formula & symmetry & method & CIE L* & a* & CIELAB b* & CIELAB chroma \\
\hline
Mg6Rh5Pd & Cmmm, #65 & r2SCAN & 81 & -1 & 4 & 5 \\